Simulation summary

crystal, symmetry, system, experiment, method, remark, result
Ta4FePt, P4/mcc, "(101) surface, 5.9 Å film", -, HSE06 hybrid DFT, doubtful: it includes the strain energy of another functional's geometry, E_surf 2.84 J/m²
cubic PuBi, Fm-3m, -, "formation enthalpy = -117 kJ/mol, or -0.60631 eV/atom (298 K)", BEEF-vdW, not the ground state; doubtful: it includes the strain energy of another functional's geometry, enthalpy of formation -0.44 eV atom⁻¹